Computed values

## MgO (Fm-3m), vacancy on O's site, neutral, 1e20 defects/cm³
HSE06 (partly with r2SCAN force constants) + T-matrix and Boltzmann transport results
remark: the same calculation in r2SCAN missed its lab check; the change in the bonds probably reaches beyond the atoms calculated; a lower structure may have been missed; this charge state may not be the stable one
phonon thermal conductivity degradation (T = 300 K): 7.2 %
excess thermal resistivity at 300 K: 1.4 m K/kW

## cubic BN, V_B, net charge -3 per defect, number density 1 x 10^20/cm^3, scattering by free charge carriers excluded
HSE06 (partly with r2SCAN force constants) + T-matrix and Boltzmann transport results
remark: the same calculation in r2SCAN missed its lab check on dopants that give free carriers; the defect's scattering is probably a little low; a lower structure may have been missed; this charge state may not be the stable one
phonon thermal conductivity degradation (T = 300 K): 46 %
excess thermal resistivity at 300 K: 0.95 m K/kW

## zinc-blende GaP, substitutional vanadium on the Ga site, neutral charge state, spin moment 2 μ_B, defect density 1×10²⁰ cm⁻³
HSE06 (partly with r2SCAN force constants) + T-matrix and Boltzmann transport results
remark: the same calculation in r2SCAN missed its lab check; leaves out scattering by the defect's spin or reorientation; from a small supercell, whose images affect the defect strongly
phonon thermal conductivity degradation (T = 300 K): 38 %
excess thermal resistivity at 300 K: 5.5 m K/kW

## zinc-blende InP, interstitial O atom, uncharged defects, concentration 1×10^20 cm^-3
r2SCAN + T-matrix and Boltzmann transport results
remark: this method missed its lab check; rough, as an atom is too loosely held to be harmonic
phonon thermal conductivity degradation (T = 300 K): 61 %
excess thermal resistivity at 300 K: 24 m K/kW

## rhombohedral GaInO4Zn (R3m, no. 160), substitutional Fe on the Ga site, ordered structure, neutral defect, 5 unpaired electrons, defect concentration 1 × 10²⁰ cm⁻³, directionally averaged
HSE06 (partly with r2SCAN force constants) + T-matrix and Boltzmann transport results
remark: the same calculation in r2SCAN missed its lab check; leaves out scattering by the defect's spin or reorientation; the real, disordered material conducts heat much less well; probably a little high, from the phonon mesh
phonon thermal conductivity degradation (T = 300 K): 0.65 %
excess thermal resistivity at 300 K: 0.26 m K/kW

## C (Fd-3m), O on C's site, neutral, 2 unpaired electrons, 1e20 defects/cm³
r2SCAN + T-matrix and Boltzmann transport results
remark: this method missed its lab check; leaves out scattering by the defect's spin or reorientation
phonon thermal conductivity degradation (T = 300 K): 66 %
excess thermal resistivity at 300 K: 0.84 m K/kW

## 3C-CSi, substitutional N on the C site, net charge +1 per defect, number density 1 x 10^20/cm^3, scattering by free charge carriers excluded
PBEsol (partly with r2SCAN force constants) + T-matrix and Boltzmann transport results
remark: the same calculation in r2SCAN missed its lab check on dopants that give free carriers; the defect's scattering is probably a little low; the change in the bonds probably reaches beyond the atoms calculated
phonon thermal conductivity degradation (T = 300 K): 3.7 %
excess thermal resistivity at 300 K: 0.080 m K/kW

## wurtzite GaN (P63mc), interstitial O, charge +1, 1 unpaired electron, no free-carrier scattering, 1e20 defects/cm³, averaged over directions
r2SCAN + T-matrix and Boltzmann transport results
remark: this method missed its lab check on dopants that give free carriers; the defect's scattering is probably a little low; leaves out scattering by the defect's spin or reorientation
phonon thermal conductivity degradation (T = 300 K): 44 %
excess thermal resistivity at 300 K: 3.2 m K/kW

## bixbyite In2O3 (Ia-3, no. 206), substitutional Ti on the In site, In position of site symmetry C2, defect charge +1, defect density 1E20/cm³, electron-phonon scattering not included
HSE06 (partly with r2SCAN force constants) + T-matrix and Boltzmann transport results
remark: the same calculation in r2SCAN missed its lab check on dopants that give free carriers; the defect's scattering is probably a little low
phonon thermal conductivity degradation (T = 300 K): 5.6 %
excess thermal resistivity at 300 K: 4.7 m K/kW

## wurtzite BeO (P63mc, no. 186), substitutional Ge on the Be site, defect charge q = 0, n_def = 1 × 10^20 cm^-3, orientation-averaged
r2SCAN + T-matrix and Boltzmann transport results
remark: this method missed its lab check
phonon thermal conductivity degradation (T = 300 K): 66 %
excess thermal resistivity at 300 K: 5.6 m K/kW

## diamond cubic Si (Fd-3m, no. 227), substitutional F atom, q = 0, S = 1/2, F displaced from the lattice site, akin to an interstitial–vacancy complex, defect density 1e20 cm⁻³
HSE06 (partly with r2SCAN force constants) + T-matrix and Boltzmann transport results
remark: the same calculation in r2SCAN missed its lab check; leaves out scattering by the defect's spin or reorientation; rough, as its spin state depends on the k-points; rough, as an atom is too loosely held to be harmonic
phonon thermal conductivity degradation (T = 300 K): 71 %
excess thermal resistivity at 300 K: 14 m K/kW

## cubic BAs (F-43m), Fe on B's site, neutral, 1 unpaired electron, 1e20 defects/cm³
PBEsol (partly with r2SCAN force constants) + T-matrix and Boltzmann transport results
remark: the same calculation in r2SCAN missed its lab check; leaves out scattering by the defect's spin or reorientation; rough, as its spin state depends on the k-points
phonon thermal conductivity degradation (T = 300 K): 93 %
excess thermal resistivity at 300 K: 11 m K/kW

## α-Ga2O3 (R-3c), Y on Ga's site, neutral, 1e20 defects/cm³, averaged over directions
r2SCAN + T-matrix and Boltzmann transport results
remark: this method missed its lab check
phonon thermal conductivity degradation (T = 300 K): 12 %
excess thermal resistivity at 300 K: 8.6 m K/kW

## wurtzite AlN (P63mc), interstitial Mo, neutral, 1e20 defects/cm³, averaged over directions
r2SCAN + T-matrix and Boltzmann transport results
remark: this method missed its lab check
phonon thermal conductivity degradation (T = 300 K): 65 %
excess thermal resistivity at 300 K: 5.3 m K/kW

## β-Si3N4 (P63/m), Ta on Si's site, charge +1, no free-carrier scattering, 1e20 defects/cm³, averaged over directions
PBEsol (partly with r2SCAN force constants) + T-matrix and Boltzmann transport results
remark: the same calculation in r2SCAN missed its lab check on dopants that give free carriers; the defect's scattering is probably a little low; this method makes the pure crystal's conductivity far too high; a defect's relative effect may be much too large
phonon thermal conductivity degradation (T = 300 K): 69 %

## B4 OZn, substitutional Li on the Zn site, q = -1, defect density 1×10²⁰ cm⁻³, without phonon-carrier scattering, orientational average
r2SCAN + T-matrix and Boltzmann transport results
remark: this method missed its lab check on dopants that give free carriers; the defect's scattering is probably a little low
phonon thermal conductivity degradation (T = 300 K): 18 %
excess thermal resistivity at 300 K: 4.7 m K/kW